{"compound": "Hf2ZrNiRh2Al3", "space_group": "Amm2", "method": "r2SCAN", "nearest neighbours (Ni–Al) [Å]": 2.43, "nearest neighbours (Rh–Al) [Å]": 2.70, "nearest neighbours (Hf–Rh) [Å]": 2.74, "nearest neighbours (Zr–Rh) [Å]": 2.76}
{"compound": "MnNbO4", "space_group": "P2/c", "method": "r²SCAN+U", "nearest neighbours (Mn–O) [Å]": 1.89, "nearest neighbours (Nb–O) [Å]": 1.92}
{"compound": "ZnSnSbP", "space_group": "I212121", "method": "r²SCAN+rVV10", "nearest neighbours (Zn–P) [Å]": 2.40, "nearest neighbours (Sn–P) [Å]": 2.58, "nearest neighbours (Zn–Sb) [Å]": 2.61}
{"compound": "CdC2O4·3H2O", "space_group": "P-1", "method": "r²SCAN+rVV10", "nearest neighbours (H–O) [Å]": 0.97, "nearest neighbours (C–O) [Å]": 1.25, "nearest neighbours (Cd–O) [Å]": 2.28}
{"compound": "Co3Ni3Si2", "space_group": "R3m", "method": "r2SCAN", "nearest neighbours (Co–Si) [Å]": 2.37, "nearest neighbours (Co–Ni) [Å]": 2.39, "nearest neighbours (Ni–Si) [Å]": 2.40}
{"compound": "CoNi8Cu2", "space_group": "C2/m", "method": "r2SCAN", "nearest neighbours (Ni–Ni) [Å]": 2.43, "nearest neighbours (Co–Ni) [Å]": 2.44, "nearest neighbours (Cu–Cu) [Å]": 2.47}
{"compound": "Nb2WSe6", "space_group": "C2/m", "method": "r²SCAN+rVV10", "nearest neighbours (Nb–Se) [Å]": 2.49, "nearest neighbours (W–Se) [Å]": 2.59}
{"compound": "Sr3LaBi4Cu2O12", "space_group": "P1", "method": "r²SCAN+rVV10", "nearest neighbours (Cu–O) [Å]": 1.88, "nearest neighbours (Bi–O) [Å]": 2.06, "nearest neighbours (La–O) [Å]": 2.44, "nearest neighbours (Sr–O) [Å]": 2.55}
{"compound": "Ni6SnGe", "space_group": "P4/mmm", "method": "r2SCAN", "nearest neighbours (Ni–Ge) [Å]": 2.48, "nearest neighbours (Ni–Ni) [Å]": 2.48, "nearest neighbours (Ni–Sn) [Å]": 2.56}
{"compound": "LiCeCu2P2", "space_group": "P-3m1", "method": "r2SCAN", "nearest neighbours (Cu–P) [Å]": 2.37, "nearest neighbours (Li–Cu) [Å]": 2.55, "nearest neighbours (Ce–P) [Å]": 2.97}
{"compound": "Mg2CrV3O11", "space_group": "P-1", "method": "r²SCAN+U", "nearest neighbours (V–O) [Å]": 1.63, "nearest neighbours (Cr–O) [Å]": 1.90, "nearest neighbours (Mg–O) [Å]": 2.03}
{"compound": "Y2ZnPtO6", "space_group": "P21/c", "method": "r2SCAN", "nearest neighbours (Pt–O) [Å]": 2.02, "nearest neighbours (Zn–O) [Å]": 2.06, "nearest neighbours (Y–O) [Å]": 2.24}
{"compound": "LaMgCo2Ge2", "space_group": "P4mm", "method": "r2SCAN", "nearest neighbours (Co–Ge) [Å]": 2.35, "nearest neighbours (Mg–Co) [Å]": 2.74, "nearest neighbours (La–Co) [Å]": 3.06}
{"compound": "Ir(SH)S", "space_group": "R3m", "method": "r²SCAN+rVV10", "nearest neighbours (H–S) [Å]": 1.40, "nearest neighbours (Ir–S) [Å]": 2.34}
{"compound": "KAc2UO6", "space_group": "Pnnm", "method": "r²SCAN+U", "nearest neighbours (U–O) [Å]": 2.11, "nearest neighbours (Ac–O) [Å]": 2.47, "nearest neighbours (K–O) [Å]": 2.52}
{"compound": "V4Mo2Al3", "space_group": "C2/m", "method": "r2SCAN", "nearest neighbours (V–Mo) [Å]": 2.53, "nearest neighbours (V–V) [Å]": 2.54, "nearest neighbours (V–Al) [Å]": 2.67}
{"compound": "Ac3Al4Si6", "space_group": "P-3m1", "method": "r2SCAN", "nearest neighbours (Si–Si) [Å]": 2.46, "nearest neighbours (Al–Si) [Å]": 2.53, "nearest neighbours (Ac–Si) [Å]": 3.21}
{"compound": "ZrPd6Pt2", "space_group": "P42/mnm", "method": "r2SCAN", "nearest neighbours (Pd–Pd) [Å]": 2.79, "nearest neighbours (Pd–Pt) [Å]": 2.79, "nearest neighbours (Zr–Pd) [Å]": 2.79}
{"compound": "YCoAl2", "space_group": "Cmmm", "method": "r2SCAN", "nearest neighbours (Co–Al) [Å]": 2.37, "nearest neighbours (Y–Al) [Å]": 3.09}
{"compound": "Sr3Mn2WO9", "space_group": "P-3m1", "method": "r²SCAN+U", "nearest neighbours (W–O) [Å]": 1.91, "nearest neighbours (Mn–O) [Å]": 1.94, "nearest neighbours (Sr–O) [Å]": 2.68}
{"compound": "perovskite CaPdH3", "space_group": "Pm-3m", "method": "r2SCAN", "nearest neighbours (Pd–H) [Å]": 1.85, "nearest neighbours (Ca–H) [Å]": 2.62}
{"compound": "Y2SiSe", "space_group": "R-3m", "method": "r2SCAN", "nearest neighbours (Y–Si) [Å]": 2.86, "nearest neighbours (Y–Se) [Å]": 2.98}
{"compound": "PdAu3Al2", "space_group": "C2/m", "method": "r2SCAN", "nearest neighbours (Pd–Al) [Å]": 2.56, "nearest neighbours (Au–Al) [Å]": 2.60}
{"compound": "Cs2RbWF6", "space_group": "Fm-3m", "method": "r²SCAN+U", "nearest neighbours (W–F) [Å]": 2.08, "nearest neighbours (Rb–F) [Å]": 2.64, "nearest neighbours (Cs–F) [Å]": 3.35}